Y2ScRh3 in P4/mmm / GGA-PBEsol / DOS near EF (about ±0.2 eV): 0.452 states/eV per atom / G_Hill: 40.59 GPa / VRH-averaged elastic modulus E: 110.3 GPa / elastic stiffness constant C11: 187.1 GPa / elastic stiffness constant C12: 88.98 GPa / elastic stiffness constant C13: 112.4 GPa
TiRhSi in P63/mmc / r²SCAN / DOS near EF (about ±0.2 eV): 0.626 states/eV per atom / ħω_p (directional average): 5.857 eV / ħω_p,ab: 4.174 eV / intraband plasma energy for polarisation parallel to the c axis: 8.251 eV / (ρλ)_avg over directions: 8.168 10⁻¹⁶ Ω m² / basal-plane ρλ: 16.17 10⁻¹⁶ Ω m²